1. ZB InP, interstitial O ($\mathrm{O_{i}}$), electrically neutral: HSE06 hybrid DFT (remark: rough, as an atom is too loosely held to be harmonic) radial force constant of the shortest O–P pair 31.6 eV/Å², radial force constant of the shortest O–In pair 10.8 eV/Å², k$_{stretch}$(O–In) for the 2nd closest In atom to O 0.4 eV/Å², k$_{stretch}$(O–P) for the 2nd closest P atom to O 1.2 eV/Å², k$_{stretch}$(O–P) for the 3rd nearest P 1.2 eV/Å²